Simulation summary

Task: estimate the r2SCAN+rVV10 result for ScAl4Bi4 (Pm).
Answer: magnetization M 0.00 μB/atom

Task: estimate the r2SCAN+U result for tetragonal manganese(IV) oxide (I4/m).
Answer: ΔE_f -1.83 eV per atom
Experimentally, MnO2 (β, P42/mnm) has a formation enthalpy of -1.796 eV/atom (298.15 K).

Q: What does r2SCAN+U+rVV10 give for BiCo2GaO5 (Pca21)?
A: The atomic volume is 12.9 Å³ per atom.

Q: What does r²SCAN give for KCu2Ni2S3 (Pmm2)?
A: The density is 4.70 g/cc, the decomposition energy (negative if stable) is 107 meV per atom, the cohesion energy is 3.84 eV per atom and the D(E_F) is 0.41 per eV per atom.